DFT results

PBEsol on HSE06 geometries gives B_C-N_C in 4H-SiC (4H polytype, charge +1, spin 1/2, on the hexagonal site of C and the quasi-cubic site of C, about C1 symmetry, nucleus: Si with 3 C at 1.87 to 1.90 Å and 1 B at 2.00 Å, 2.0 Å from the atom with the most spin) a N↑ − N↓ in the atom's Voronoi cell of 0.072 electrons.